Computed values

Q: What does r2SCAN with spin–orbit coupling give for monoclinic Bi₂Co₂HfTi (No. 6)?
A: The r2SCAN gap with the coupling is 1.02 eV.

Task: estimate the r2SCAN with spin–orbit coupling result for orthorhombic Ca₂HfSe₄ (No. 55).
Answer: r2SCAN gap with the coupling 1.25 eV